formula  space group  system  method  result
Hg₂Mn₂SeTe₃  P3m1  on the lattice of Hg2Zn2SeTe3  r2SCAN  DOS near EF (about ±0.2 eV) 0.037 states/eV per atom; spin polarization around the Fermi energy 54.69 %; maximum local spin moment 4.416 μ_B
Ti4MoGeSi2  Imm2  +2.4% biaxial strain in the (001) plane  PBEsol  DOS near EF (about ±0.2 eV) 0.628 states/eV per atom; energy relative to the unstrained structure 8.759 meV atom⁻¹; mean in-plane stress σ∥ (positive = tensile) 3.861 GPa